According to PBEsol with Hubbard-I f levels, CmNiSnH2 (space group P63/mmc) has a theoretical band gap in the Hubbard-I approximation (zero or set by a 4f level) of 0.0 eV.